DFT results

At the PBEsol level, a kink in the step along [001] on the (110) surface of Ta (Im-3m) (unreconstructed, from the vicinal (14 7 -1) surface with kinks 11.5 Å apart and terraces 7.0 Å wide) shows a drop in kink creation energy on geometry optimisation of 2 meV and a number of extra broken bonds per kink relative to the straight step (3.41 Å cutoff) of 1.